Simulation summary

r2SCAN+rVV10 gives TiRuTeO7 (P21/c) a largest atomic moment of 1.00 μB and a lead of parallel spins over the best other order of -10 meV per magnetic atom. r2SCAN+U predicts that the (100) surface of CaZn3Fe8O16 (C2) has an ionization energy of 4.75 eV. r2SCAN+rVV10 gives Ag3PtSbTe4 (P21/c) a density of 8.49 g/cm³, an energy above competing phases of 34 meV/atom, a cohesive energy of 3.34 eV/atom and a states at Fermi level of 0.29 per eV per atom. r2SCAN meta-GGA gives NaFeO2 (sodium ferrite) (P31c) a calculated band gap of 2.29 eV. r2SCAN+rVV10 predicts that WSe3 (tungsten triselenide) (P21) (spin-unpolarized) has an energy of formation of -0.44 eV/atom. r2SCAN meta-GGA gives the N5Ni2Th7 (111) surface (Cmmm) (spin-unpolarized) a work function of 2.60 eV. HSE06 hybrid DFT predicts that AsCuSeTh (Pnma) has a calculated band gap of 0.37 eV. r2SCAN+rVV10 predicts that PtS4Sc2 (Immm) has a density of 4.87 g/cm³, an energy above competing phases of 216 meV/atom, a cohesive energy of 5.35 eV/atom and a states at Fermi level of 0.22 per eV per atom. r2SCAN meta-GGA gives BaPbAc2Ni2Ru2O12 (R-3) a shear modulus of 65 GPa and a Young's modulus of 171 GPa. r2SCAN meta-GGA predicts that LuO6Sc3 (Ibca) has a volume of 12.4 Å³/atom. HSE06 hybrid DFT predicts that CeLa2O13Th4 (P1) has a calculated band gap of 3.93 eV. r2SCAN meta-GGA gives DyN2Zr3 (C2/c) (remark: 4f moments left out) a net moment of 0.00 μB/atom.